rhombohedral CaSnO₃ (R3̄, rhombohedral); DFT (PBEsol); enthalpy of formation: -2.19 eV/atom
LiOH (P4/nmm), sheet, 3 layers; PBEsol+D3(BJ); VBM depth below vacuum: 4.84 eV
hexagonal Zr₃HfCr₂N₆ (P6̄2m, hexagonal); DFT (PBE) (remark: doubtful: it includes the strain energy of another functional's geometry); enthalpy of formation: -1.08 eV/atom
orthorhombic NbTi₃O₈ (Cmmm, orthorhombic), vanadium replacing Ti (site 2 of 2), 1 in 6; DFT (r2SCAN); average DOS within approximately ±0.4 eV of the Fermi level: 0.326 states/eV per atom; spin polarization ratio near the Fermi energy: 36.09 %; net magnetic moment of the simulation cell (spin only): 2.984 μ_B; maximum local spin moment: 2.077 μ_B
Sn3GeAsS2Cl (Pm); PET-MAD-S 1.6 (machine-learned potential) (remark: doubtful: it includes the strain energy of another functional's geometry); enthalpy of formation: -0.38 eV/atom
MgZnO2 (P3m1), neutral Mg-on-Zn antisite, 36-atom cell, from the pure elements; DFT (PBE); defect formation energy: -2.44 eV
monoclinic TiSiC₂ (Cm, monoclinic); DFT (r2SCAN); calculated largest energy gap near the Fermi level: 1.086 eV; calculated HOMO-LUMO gap: 1.086 eV
monoclinic FeMoSi₂ (P2₁, monoclinic), (001) surface, 4.7 Å film; DFT (PBEsol); electron work function: 4.00 eV
MgHfB4 (Pmmm); DFT (PBE); average DOS within approximately ±0.4 eV of the Fermi level: 0.214 states/eV per atom
rhombohedral Sc₃Al₂N₅ (R3̄m, rhombohedral), neutral vacancy on the Sc sublattice (V_Sc) (site 2 of 2), 40-atom cell, from the pure elements; PET-OMat-S (machine-learned potential); defect formation energy: 9.28 eV
hexagonal NiSe, (101̄0) surface, 12.6 Å film; BLYP; average DOS within approximately ±0.2 eV of the Fermi level: 0.890 states/eV per atom
orthorhombic SnSiO₄ (C222₁, orthorhombic); DFT (PBE); CBM effective mass: 0.58 m_e
AlB2-type ZrB₂, neutral vacancy on the Zr sublattice (V_Zr), 24-atom cell, Zr-rich; PET-OMat-S (machine-learned potential); defect formation energy: 5.25 eV
monoclinic Ge₅Sn₂C₅ (Pm, monoclinic); DFT (PBEsol); enthalpy of formation: 0.68 eV/atom
Ge7C (P3m1), (11-20) surface, 3.8 Å film; DFT (r2SCAN); VBM depth below vacuum: 4.92 eV
FeSi-type RuSi (P2₁3, cubic), (001) surface, 16.6 Å film; DFT (PBE); electron work function: 4.69 eV